compound & symmetry & case & theory & remark & result \\
\hline
In2N7Sc5 & #12 & - & PBE & - & hole eff. mass (directional harmonic avg.) 0.493 m0 \\
Hf2S3O & P21 & +2.4% biaxial strain in the (001) plane & PBE & - & hole eff. mass (directional harmonic avg.) 0.579 m0; strain energy per atom 10.91 meV atom⁻¹; mean biaxial stress (tension positive) 3.776 GPa \\
ordered MgSe0.8Te0.2 & #119 & - & PBEsol & - & hole eff. mass (directional harmonic avg.) 0.705 m0 \\
MgO3Zn2 & #8 & +2.4% isotropic strain within the (100) plane & LDA & - & hole eff. mass (directional harmonic avg.) 0.679 m0 \\
CdV2O6 (cadmium metavanadate) & #12 & - & PBE & doubtful & hole eff. mass (directional harmonic avg.) 2.577 m0 \\
ZrCl4 & P2/c & - & GLLB-SC & doubtful & hole eff. mass (directional harmonic avg.) 1.987 m0 \\
S5SeSn2Ti & #156 & - & r2SCAN+D3(BJ) & - & hole eff. mass (directional harmonic avg.) 0.565 m0 \\
ordered ZnS0.5Se0.5 & #156 & -1.2% isotropic strain within the (0001) plane & PBEsol & - & hole eff. mass (directional harmonic avg.) 0.363 m0; strain energy per atom 3.131 meV atom⁻¹; mean biaxial stress (tension positive) -1.791 GPa \\